First-principles data

Ag3Fe3Sc2O3F12 in R32 by HSE06 -> theoretical band gap 2.48 eV
cubic CaZrF6 in Fm-3m by SCAN -> theoretical band gap 7.68 eV
TlBaF5 in Pnma by r2SCAN+rVV10 -> theoretical band gap 3.07 eV
AsTeSe2 in P1 by G0W0 with spin-orbit coupling -> theoretical band gap 1.47 eV
Cd3ZnCr8S16 in P63mc by HSE06 -> theoretical band gap 1.89 eV
GaP3N6 in Fdd2 by r2SCAN+rVV10 -> theoretical band gap 3.65 eV
rhombohedral tetraaluminium tricarbide by r2SCAN+rVV10 -> theoretical band gap 1.68 eV [measured: band gap 3.0 eV (approximate value)]
Be9Al2SiC7 in R3m by HSE06 -> theoretical band gap 1.14 eV
Gd2MgO4 in Pbam by r2SCAN -> theoretical band gap 3.10 eV
Ni5Ga6 in Immm by r2SCAN -> theoretical band gap 0.00 eV
CoSnO3 (cobalt metastannate) in R3c by r2SCAN+U -> theoretical band gap 1.56 eV
Cs2CuNbS4 in Imm2 by HSE06 -> theoretical band gap 2.92 eV